When a (1 1 0)-oriented Au4Ti surface in I4/m, no. 87 (9.1 Å film) is calculated with EAM (force field), the surface energy γ is 1.16 J/m2.
We ran RPBE on a (0 0 1)-oriented Cr2VO6 surface in P42/mnm, no. 136 (17.1 Å film) (remark: doubtful: it includes the strain energy of another functional's geometry) and found that its surface energy γ is 1.09 J/m2.
We ran DFT-r2SCAN on the (100) surface of Hf2Al3 in Fdd2 (9.5 Å film) and found that its surface energy γ is 1.94 J/m2.
We ran r2SCAN+SOC on a (11-20)-oriented AlSrGe surface in P-6m2, no. 187 (12.9 Å film) and found that its surface energy γ is 0.84 J/m2.
We ran r2SCAN+rVV10 on the (100) surface of Ba3Al2Si2 in Immm (4.3 Å film) (remark: doubtful: it includes the strain energy of another functional's geometry) and found that its surface energy γ is 0.80 J/m2.
When the (100) surface of BaCu2As2 in I4/mmm (6.3 Å film) is calculated with rev-vdW-DF2 (remark: doubtful: it includes the strain energy of another functional's geometry), the surface energy γ is 0.92 J/m2.
When a (0 0 1)-oriented gold surface in Im-3m, no. 229 (8.3 Å film) is calculated with DFT-PBE, the surface energy γ is 1.03 J/m2. In experiments on Au (fcc, Fm-3m), the mean surface energy is 1.4 J/m² (solid surface tension).
When a (0001)-oriented CrRe2 surface in P-3m1, no. 164 (13.1 Å film) is calculated with DFT-PBE (remark: doubtful), the surface energy γ is 2.24 J/m2.
We ran DFT-PBEsol on the (110) surface of Ga2NAs in C2/m (6.8 Å film) and found that its surface energy γ is 0.98 J/m2.
When a (10-10)-oriented Hg2Na surface in P6/mmm, no. 191 (13.5 Å film) is calculated with DFT (LDA) (remark: doubtful: it includes the strain energy of another functional's geometry), the surface energy γ is 0.73 J/m2.
When the (100) surface of monoclinic InGaO3 in C2/m (6.4 Å film) is calculated with DFT-PBEsol, the surface energy γ is 0.48 J/m2.
We ran DFT-PBEsol on a (11-20)-oriented ordered In0.5Al0.5As0.5Sb0.5 surface in P3m1, no. 156 (6.5 Å film) and found that its surface energy γ is 0.55 J/m2.